r2SCAN meta-GGA run on monoclinic Ag5AsS5 (C2/m) finished: E_f = -0.1 eV atom⁻¹
r2SCAN meta-GGA run on trigonal Ga2Co3Ta (P-3m1) finished: E_f = -0.3 eV atom⁻¹